Computed values

| Compound | System | Theory | Remark | C_Q(¹⁷O) [MHz] | EFG tensor asymmetry |
|---|---|---|---|---|---|
| amorphous InGaZnO4 of low density (5.24 g/cm³) | O atom (bonded to 3 In and 1 Ga at 1.91 to 2.23 Å), defect-free, quenched sample 8 | r2SCAN | such values missed their lab check; a learned potential made the glass | -1.84 | 0.85 |